When a free-standing (01-11) film of hexagonal La2O3, space group P-3m1, 6 cation layers thick (indexed on a 3.9 × 3.9 × 6.1 Å cell, 2×1 cell, with 1 × (O replaced by 2 Cl) on each face per 55 Å² cell) is calculated with r²SCAN+rVV10 (remark: not checked against measurements), the cation interlayer distance d_1,2, counted from the surface and averaged over the two sides of the slab is 2.949 angstrom, the cation interlayer distance d_2,3, counted from the surface and averaged over the two sides of the slab is 3.032 angstrom and the cation interlayer distance d_3,4, counted from the surface and averaged over the two sides of the slab is 2.951 angstrom.
When a free-standing (101) film of 8 cation layers cut from polar orthorhombic (Pca21) Hf0.5Zr0.5O2 (polar axis c, Hf and Zr in alternate planes, with 3 × (O added as a peroxide) on each face per 37 Å² cell) is calculated with r²SCAN+rVV10 (remark: not checked against measurements), the cation interlayer distance d_1,2, counted from the positive polar face is 1.681 angstrom, the cation interlayer distance d_2,3, counted from the positive polar face is 2.066 angstrom, the cation interlayer distance d_3,4, counted from the positive polar face is 1.896 angstrom, the cation interlayer distance d_4,5, counted from the positive polar face is 1.801 angstrom, the cation interlayer distance d_5,6, counted from the positive polar face is 1.919 angstrom and the cation interlayer distance d_6,7, counted from the positive polar face is 1.829 angstrom.